LaBiO2I2 [P4mm] by r2SCAN+D3(BJ) -> ρ$_{calc}$ 6.873 g/cc, mean nearest-neighbor separation 2.716 angstrom, lattice parameter along the a axis 4.077 angstrom, cell parameter along the c axis 9.208 angstrom, mean distance d$_{avg}$ of the 4 nearest atoms from the La site 2.380 angstrom
ordered Hf$_{0.5}$Zr$_{1.5}$TaN$_3$ [P$\bar{6}$m2, no. 187] by r2SCAN -> ρ$_{calc}$ 10.87 g/cc, mean nearest-neighbor separation 2.236 angstrom, lattice parameter along the a axis 3.089 angstrom, cell parameter along the c axis 16.60 angstrom, mean distance d$_{avg}$ of the 6 nearest atoms from the Zr site 2.278 angstrom
C$_7$Ge [P$\bar{4}$3m, no. 215] by r2SCAN -> ρ$_{calc}$ 4.556 g/cc, mean nearest-neighbor separation 1.649 angstrom, lattice parameter along the a axis 3.851 angstrom, mean bond length at the Ge site for 4-fold coordination 1.806 angstrom, mean bond length at the C site for 4-fold coordination 1.652 angstrom
Al$_2$In$_2$NSb$_3$ [Pmm2, no. 25] by r2SCAN -> ρ$_{calc}$ 5.316 g/cc, mean nearest-neighbor separation 2.486 angstrom, lattice parameter along the a axis 4.055 angstrom, b-axis lattice constant 4.332 angstrom, cell parameter along the c axis 11.79 angstrom, mean distance d$_{avg}$ of the 4 nearest atoms from the N site 2.241 angstrom
BaCsP [P4/nmm, no. 129] by r2SCAN -> ρ$_{calc}$ 3.873 g/cc, mean nearest-neighbor separation 3.301 angstrom, lattice parameter along the a axis 5.617 angstrom, cell parameter along the c axis 8.186 angstrom, mean distance d$_{avg}$ of the 4 nearest atoms from the Ba site 3.214 angstrom
Hf4AlSnC2 [P-6m2] by r2SCAN -> ρ$_{calc}$ 10.84 g/cc, mean nearest-neighbor separation 2.458 angstrom, lattice parameter along the a axis 3.298 angstrom, cell parameter along the c axis 14.37 angstrom, mean distance d$_{avg}$ of the 3 nearest atoms from the Hf site 2.270 angstrom
Al$_2$GaTa [I4/mmm, no. 139] by r2SCAN -> ρ$_{calc}$ 8.094 g/cc, mean nearest-neighbor separation 2.698 angstrom, lattice parameter along the a axis 3.815 angstrom, cell parameter along the c axis 8.589 angstrom, mean distance d$_{avg}$ of the 12 nearest atoms from the Ta site 2.814 angstrom
O$_2$Te [P4$_2$/mbc, no. 135] by r2SCAN+D3(BJ) -> ρ$_{calc}$ 5.460 g/cc, mean nearest-neighbor separation 1.874 angstrom, lattice parameter along the a axis 8.521 angstrom, cell parameter along the c axis 5.348 angstrom, mean bond length at the Te site for 3-fold coordination 1.907 angstrom [experiment: O2Te (paratellurite, P41212): density = 6.043 g/cm³ (from unit cell)]
Ga4As2BiP [I-4] by r2SCAN -> ρ$_{calc}$ 5.765 g/cc, mean nearest-neighbor separation 2.455 angstrom, lattice parameter along the a axis 5.777 angstrom, cell parameter along the c axis 11.54 angstrom, mean bond length at the Bi site for 4-fold coordination 2.663 angstrom, mean bond length at the P site for 4-fold coordination 2.406 angstrom
AuO$_4$Sr$_2$ [I4/mmm, no. 139] by r2SCAN -> ρ$_{calc}$ 6.990 g/cc, mean nearest-neighbor separation 2.137 angstrom, lattice parameter along the a axis 4.101 angstrom, cell parameter along the c axis 12.32 angstrom, mean distance d$_{avg}$ of the 6 nearest atoms from the Au site 2.042 angstrom
CdPPt$_5$ [P4/mmm, no. 123] by r2SCAN -> ρ$_{calc}$ 16.90 g/cc, mean nearest-neighbor separation 2.531 angstrom, lattice parameter along the a axis 3.935 angstrom, cell parameter along the c axis 7.101 angstrom, mean distance d$_{avg}$ of the 12 nearest atoms from the Cd site 2.857 angstrom
ZrTiVN3 [Imm2] by PBEsol -> ρ$_{calc}$ 6.468 g/cc, mean nearest-neighbor separation 2.092 angstrom, lattice parameter along the a axis 3.029 angstrom, b-axis lattice constant 4.315 angstrom, cell parameter along the c axis 9.117 angstrom, mean distance d$_{avg}$ of the 6 nearest atoms from the V site 2.134 angstrom
zircon-type ScAsO4 [I41/amd] by HSE06 -> ρ$_{calc}$ 4.382 g/cc, mean nearest-neighbor separation 1.764 angstrom, lattice parameter along the a axis 6.744 angstrom, cell parameter along the c axis 6.128 angstrom, mean distance d$_{avg}$ of the 4 nearest atoms from the As site 1.686 angstrom [experiment: a = 6.72, c = 6.112 Å (zircon type)]
AlY$_2$Zn [Amm2, no. 38] by r2SCAN -> ρ$_{calc}$ 4.639 g/cc, mean nearest-neighbor separation 2.878 angstrom, lattice parameter along the a axis 4.390 angstrom, b-axis lattice constant 3.851 angstrom, cell parameter along the c axis 11.44 angstrom, minimum distance from Zn to any other atom 2.691 angstrom
NbReSSe3 [P3m1] by r2SCAN+D3(BJ) -> ρ$_{calc}$ 7.451 g/cc, mean nearest-neighbor separation 2.511 angstrom, lattice parameter along the a axis 3.382 angstrom, cell parameter along the c axis 12.33 angstrom, mean distance d$_{avg}$ of the 6 nearest atoms from the Re site 2.511 angstrom
BaSrW2O8 [I-4m2] by r2SCAN -> ρ$_{calc}$ 5.498 g/cc, mean nearest-neighbor separation 1.919 angstrom, lattice parameter along the a axis 7.870 angstrom, cell parameter along the c axis 7.029 angstrom, mean bond length at the W site for 4-fold coordination 1.780 angstrom
HfV2Mo3 [Cmmm] by PBEsol -> ρ$_{calc}$ 10.32 g/cc, mean nearest-neighbor separation 2.597 angstrom, lattice parameter along the a axis 4.517 angstrom, b-axis lattice constant 13.01 angstrom, cell parameter along the c axis 3.111 angstrom, mean distance d$_{avg}$ of the 8 nearest atoms from the Hf site 2.760 angstrom
Zr3Zn2In [P4/mmm] by r2SCAN -> ρ$_{calc}$ 7.371 g/cc, mean nearest-neighbor separation 2.920 angstrom, lattice parameter along the a axis 3.078 angstrom, cell parameter along the c axis 12.35 angstrom, mean distance d$_{avg}$ of the 12 nearest atoms from the Zr site 3.025 angstrom
Ta2NbHfN4 [Pmm2] by r2SCAN -> ρ$_{calc}$ 12.95 g/cc, mean nearest-neighbor separation 2.222 angstrom, lattice parameter along the a axis 2.971 angstrom, b-axis lattice constant 5.777 angstrom, cell parameter along the c axis 5.152 angstrom, mean distance d$_{avg}$ of the 6 nearest atoms from the Hf site 2.275 angstrom
InLaZn$_3$ [I4mm, no. 107] by PBEsol -> ρ$_{calc}$ 7.265 g/cc, mean nearest-neighbor separation 2.683 angstrom, lattice parameter along the a axis 4.402 angstrom, cell parameter along the c axis 10.61 angstrom, mean distance d$_{avg}$ of the 18 nearest atoms from the La site 3.477 angstrom
GaInTe$_3$ [P2$_1$/m, no. 11] by rVV10 -> ρ$_{calc}$ 5.427 g/cc, mean nearest-neighbor separation 2.760 angstrom, lattice parameter along the a axis 7.515 angstrom, b-axis lattice constant 4.309 angstrom, cell parameter along the c axis 11.21 angstrom, conventional-cell β 107.0 °
SC16 AsGa, +3% uniaxial strain along [001] by r2SCAN -> ρ$_{calc}$ 5.593 g/cc, mean nearest-neighbor separation 2.420 angstrom, d$_{min}$(As–first shell) 2.420 angstrom, first-shell As bond distance (max.) 2.547 angstrom, average strain perpendicular to the loading direction -0.564 % [experiment: unstrained AsGa (F-43m): density = 5.318 g/cm³ (298 K)]
MgCd2ZnO4 [Pmm2] by r2SCAN -> ρ$_{calc}$ 5.661 g/cc, mean nearest-neighbor separation 2.034 angstrom, lattice parameter along the a axis 3.365 angstrom, b-axis lattice constant 6.719 angstrom, cell parameter along the c axis 4.910 angstrom, mean distance d$_{avg}$ of the 4 nearest atoms from the O site 2.086 angstrom
CGeSi4 [Cm] by r2SCAN -> ρ$_{calc}$ 3.250 g/cc, mean nearest-neighbor separation 2.088 angstrom, lattice parameter along the a axis 12.06 angstrom, b-axis lattice constant 3.580 angstrom, cell parameter along the c axis 5.143 angstrom, conventional-cell β 115.0 °
VGa [Cmmm] by r2SCAN -> ρ$_{calc}$ 7.294 g/cc, mean nearest-neighbor separation 2.632 angstrom, lattice parameter along the a axis 3.722 angstrom, b-axis lattice constant 3.723 angstrom, cell parameter along the c axis 3.965 angstrom, mean distance d$_{avg}$ of the 12 nearest atoms from the Ga site 2.690 angstrom
antiperovskite OPbSr$_3$ [Pm$\bar{3}$m, no. 221] by r2SCAN -> ρ$_{calc}$ 5.851 g/cc, mean nearest-neighbor separation 2.798 angstrom, lattice parameter along the a axis 5.167 angstrom, mean distance d$_{avg}$ of the 12 nearest atoms from the Pb site 3.654 angstrom [experiment: a = 5.15 Å (antiperovskite)]
CdO$_3$Ti [R3c, no. 161] by r2SCAN -> ρ$_{calc}$ 6.117 g/cc, mean nearest-neighbor separation 1.939 angstrom, lattice parameter along the a axis 5.355 angstrom, cell parameter along the c axis 13.66 angstrom, mean distance d$_{avg}$ of the 6 nearest atoms from the Cd site 2.351 angstrom [experiment: CdO3Ti (orthorhombic, Pnma): density = 6.5 g/cm³ (298 K)]
C$_2$HfN$_2$Nb$_3$ [Pmmm, no. 47] by r2SCAN -> ρ$_{calc}$ 9.388 g/cc, mean nearest-neighbor separation 2.220 angstrom, lattice parameter along the a axis 3.175 angstrom, b-axis lattice constant 4.473 angstrom, cell parameter along the c axis 6.342 angstrom, mean distance d$_{avg}$ of the 6 nearest atoms from the Nb site 2.240 angstrom
BaF$_6$Sn [Cmme, no. 67] by HSE06 -> ρ$_{calc}$ 5.164 g/cc, mean nearest-neighbor separation 2.123 angstrom, lattice parameter along the a axis 7.682 angstrom, b-axis lattice constant 11.25 angstrom, cell parameter along the c axis 5.509 angstrom, mean distance d$_{avg}$ of the 8 nearest atoms from the Sn site 2.111 angstrom
Sn$_5$Sr [P6/mmm, no. 191] by PBEsol -> ρ$_{calc}$ 6.829 g/cc, mean nearest-neighbor separation 3.117 angstrom, lattice parameter along the a axis 5.370 angstrom, cell parameter along the c axis 6.633 angstrom, average Sn-site bond length (first coordination sphere) 3.382 angstrom
N$_4$RuTiW$_2$ [Amm2, no. 38] by r2SCAN -> ρ$_{calc}$ 11.77 g/cc, mean nearest-neighbor separation 2.113 angstrom, lattice parameter along the a axis 2.850 angstrom, b-axis lattice constant 5.655 angstrom, cell parameter along the c axis 10.03 angstrom, mean distance d$_{avg}$ of the 6 nearest atoms from the Ru site 2.305 angstrom
AlO$_4$Sb [P2$_1$, no. 4] by HSE06 -> ρ$_{calc}$ 2.940 g/cc, mean nearest-neighbor separation 1.756 angstrom, lattice parameter along the a axis 5.458 angstrom, b-axis lattice constant 9.212 angstrom, cell parameter along the c axis 5.498 angstrom, conventional-cell β 119.6 °